| Crystal | Symmetry | System | Theory | Remark | Result |
|---|---|---|---|---|---|
| SSb<sub>3</sub>Zr<sub>5</sub>(11-22) surface | P6<sub>3</sub>/mcm, hexagonal | - | DFT (PBEsol) | - | E<sub>vac</sub> − E<sub>F</sub> 3.82 eV |
| ordered Mg<sub>1.5</sub>Zn<sub>0.5</sub>Au<sub>3</sub>(0 1 0) surface | P2<sub>1</sub>/m, monoclinic | - | DFT (r2SCAN) | on (010), next to Au and Mg | DFT-r2SCAN reaction barrier for H<sub>2</sub> dissociation starting from the free molecule and clean surface 0.664 eV; transition-state energy E<sub>TS</sub> for dissociative adsorption of H<sub>2</sub> (r²SCAN) 0.66 eV |
| Ni<sub>3</sub>Pt<sub>7</sub> | C2/m, monoclinic | neutral platinum vacancy | DFT (r2SCAN) | - | total magnetic moment difference (cell with one vacancy minus perfect cell) 0.48 μ_B |
| PSY | Pnma, orthorhombic | - | hybrid DFT (HSE06) | - | computed smallest direct gap 0.86 eV |
| AlGa<sub>3</sub>Y<sub>3</sub> | Cmcm, orthorhombic | - | DFT (r2SCAN) | - | enthalpy of formation -0.69 eV atom⁻¹ |
| Ti3AlC4 | Pm-3m | dilute Sn solute | DFT (r2SCAN) | - | Sn solution enthalpy 2.06 eV; solution energy of Sn referenced to its chemical potential at saturation 2.06 eV; Sn solute misfit volume ΔV 6.7 Å³ |
| Ag<sub>2</sub>HgS<sub>2</sub>Se<sub>2</sub>Si(1 0 0) surface | C2, monoclinic | - | the study of adsorption in HSE06 (starting from r2SCAN's structures) | - | CO adsorption energy (HSE06) -0.17 eV |
| C<sub>3</sub>Hf<sub>8</sub>N<sub>2</sub>(2 2 1) surface | C2/m, monoclinic | - | DFT (r2SCAN) | - | E<sub>surf</sub> 1.95 J/m2 |
| Ag<sub>2</sub>CdS<sub>3</sub>SeSn | Pc, monoclinic | - | hybrid DFT (HSE06) | - | computed bandgap energy 1.41 eV |
| Pd<sub>2</sub>SrZn<sub>2</sub>(1 1 0) surface | I4/mmm, tetragonal | - | DFT (r2SCAN) | - | E<sub>surf</sub> 0.98 J/m2 |
| CoMn | P4/mmm, tetragonal | - | DFT (r2SCAN) | - | bulk modulus K 148 GPa |
| Ac<sub>2</sub>O<sub>6</sub>Os | P2<sub>1</sub>/c, monoclinic | - | r2SCAN+rVV10 | - | enthalpy of formation -2.67 eV atom⁻¹ |
| In<sub>3</sub>IrSc<sub>4</sub> | P4/mmm, tetragonal | - | r2SCAN+rVV10 | - | crystallographic density D<sub>x</sub> 7.20 g/cm³; ΔE vs. competing phases 8 meV/atom; atomization energy per atom 4.73 eV atom⁻¹; density of states at the Fermi level 0.43 per eV per atom |
| AlGaMn | Amm2, orthorhombic | - | DFT (r2SCAN) | - | modulus of rigidity (G) 66 GPa; Young's modulus of elasticity 160 GPa |
| LaMo<sub>5</sub>O<sub>8</sub> | P2<sub>1</sub>/c, monoclinic | - | hybrid DFT (HSE06) | - | average volume per atom 11.4 Å³ per atom |
| TeZr<sub>2</sub>(3 0 1) surface | Pnma, orthorhombic | - | DFT (r2SCAN) | - | E<sub>vac</sub> − E<sub>F</sub> 3.83 eV |